{"formula": "Na20Ag4Ge7TeSe28", "sg": "P1", "xc": "HSEsol", "density [g/cm³]": 4.07}
{"formula": "intermetallic NaHf12Ru10Bi4", "sg": "P4/mmm", "xc": "r2SCAN", "density [g/cm³]": 12.29, "energy above competing phases [meV/atom]": 30, "cohesive energy [eV/atom]": 6.21, "states at Fermi level [per eV per atom]": 0.34}